Simulation summary

formula & symmetry & case & method & remark & defect formation energy [eV] \\
\hline
willemite-II silicon nitride & - & neutral N vacancy (V_N), 28-atom host supercell, Si-rich regime & r2SCAN+D3(BJ) & doubtful: it includes the strain energy of another functional's geometry & 3.87 \\
SnGeSi2O8 & No. 12 & neutral O vacancy (V_O) (next to 1 Ge, 1 Si and 1 Sn), 36-atom supercell, elemental reference states & r²SCAN & doubtful: it includes the strain energy of another functional's geometry & 4.35 \\
ZrHf4N5 & No. 8 & neutral Hf vacancy (V_Hf) (site 3 of 4), 30-atom supercell, elemental reference states & GGA-PBEsol & - & 3.31 \\
molybdenite (molybdenum disulphide) & No. 194 & neutral Mo on the S site (Mo_S), 24-atom host supercell, S-rich regime & SevenNet-l3i5 (machine-learned potential) & doubtful: it includes the strain energy of another functional's geometry & 6.97 \\
Si4Ge3C & No. 215 & neutral interstitial C (C_i), 32-atom supercell, elemental reference states & GGA-PBEsol & - & 2.23 \\
HfTe3 (hafnium tritelluride) & - & neutral Te vacancy (V_Te) (next to 4 Hf) in a sheet, 32-atom host supercell, Hf-rich regime & GGA-PBEsol & doubtful & 1.46 \\
Hf2ZrTiO8 & I-42m & neutral O vacancy (4-fold site), 24-atom cell, from the pure elements & LAK & doubtful: it includes the strain energy of another functional's geometry & 5.98 \\
ZrHfSc4O10 & No. 6 & neutral interstitial Hf (Hf_i), 32-atom supercell, elemental reference states & SevenNet-0 (machine-learned potential) & - & 2.28 \\
ZnSe (zinc selenide) & - & neutral Zn vacancy (V_Zn), 32-atom host supercell, Se-rich regime & PET-OMat-S (machine-learned potential) & - & 1.79 \\
In2Ca & No. 194 & neutral Ca vacancy (V_Ca), 36-atom host supercell, In-rich regime & PW91 & doubtful: it includes the strain energy of another functional's geometry & 0.16 \\
epsilon-indium monoselenide & - & neutral interstitial In (In_i), biaxially strained by +2% in the (0001) plane, supercell of 32 atoms, selenium-rich & PBEsol+D3 & doubtful: it includes the strain energy of another functional's geometry & 2.48 \\
AlN (aluminum nitride) & - & neutral interstitial N (N_i), 48-atom host supercell, N-rich regime & LDA & doubtful: it includes the strain energy of another functional's geometry & 3.72 \\
GaSBr & No. 59 & neutral Ga vacancy (V_Ga), 24-atom supercell, elemental reference states & PBE+D3(BJ) & doubtful & 3.66 \\
post-perovskite PtCaO3 & - & neutral O vacancy (V_O) (4-fold site), 30-atom supercell, elemental reference states & MACE-MPA-0 (machine-learned potential) & - & 2.96 \\
γ-gallium selenide & No. 160 & neutral Ga on the Se site (Ga_Se) (site 1 of 2), biaxially strained by +2% in the (0001) plane, supercell of 28 atoms, selenium-rich & PBE+D3(BJ) & - & 3.94 \\
Hf3ZrO8 & Pmm2 & neutral O vacancy (site 3 of 6), 24-atom cell, from the pure elements & GGA-PBEsol & - & 6.14 \\
ZrHf5C6 & No. 12 & neutral Hf vacancy (V_Hf) (site 1 of 3), 24-atom supercell, elemental reference states & GGA-PBEsol & - & 9.95 \\
Si3C2Ge & No. 25 & neutral Si on the Ge site (Si_Ge), 24-atom supercell, elemental reference states & GGA-PBEsol & doubtful: it includes the strain energy of another functional's geometry & -0.12 \\
SmSI-type hafnium nitride chloride & - & neutral Hf vacancy (V_Hf), +1.6% biaxial epitaxial strain on (0001) (ordered-phase indexing), 24-atom simulation cell, elemental phases as reference & PBE+D3(BJ) & - & 11.94 \\
kyanite (Al2SiO5) & No. 2 & neutral Al vacancy (V_Al) (site 3 of 4), 32-atom supercell, elemental reference states & PET-OMat-S (machine-learned potential) & - & 12.50 \\
PbGe & No. 216 & neutral Pb vacancy (V_Pb), 32-atom host supercell, Pb-rich regime & vdW-DF-C09 & doubtful: it includes the strain energy of another functional's geometry & 0.87 \\
Sb4S4BrI3 & No. 6 & neutral S vacancy (V_S) (site 1 of 4), 24-atom supercell, elemental reference states & PBE+D3(BJ) & - & 1.61 \\
zinc-blende GaP & F-43m & neutral Ga interstitial, 32-atom cell, P-rich & LAK & doubtful: it includes the strain energy of another functional's geometry & 6.19 \\
InAl5N6 & No. 10 & neutral Al vacancy (V_Al) (site 3 of 3), 24-atom supercell, elemental reference states & LDA & doubtful: it includes the strain energy of another functional's geometry & 8.01 \\
Al3GaO6 & No. 8 & neutral Al vacancy (V_Al) (site 3 of 3), 30-atom supercell, elemental reference states & GGA-PBEsol & - & 12.76 \\
Sr3As2O8 & No. 166 & neutral O vacancy (V_O) (2-fold site), 52-atom supercell, elemental reference states & r²SCAN & - & 2.99 \\
ferroelectric LiTaO3 & R3c & neutral Li-on-Ta antisite, 40-atom cell, from the pure elements & optB88-vdW & doubtful: it includes the strain energy of another functional's geometry & 12.66 \\
Al2PAs & No. 115 & neutral P vacancy (V_P), 32-atom supercell, elemental reference states & PET-OMat-S (machine-learned potential) & - & 3.91 \\
AgInSTe & R3m & neutral In vacancy, 28-atom cell, from the pure elements & MACE-MPA-0 (machine-learned potential) & - & 0.95 \\
Co2Zr & No. 227 & neutral Co on the Zr site (Co_Zr), 24-atom host supercell, Co-rich regime & SevenNet-0 (machine-learned potential) & - & 0.00 \\
Na3ClI2 & P-3m1 & neutral Na vacancy (next to 3 Cl and 3 I), 24-atom cell, from the pure elements & GGA-PBE & - & 3.36 \\
AlGaSc6C2 & No. 123 & neutral Sc vacancy (V_Sc) (site 1 of 3), 30-atom supercell, elemental reference states & GGA-PBEsol & - & 4.58 \\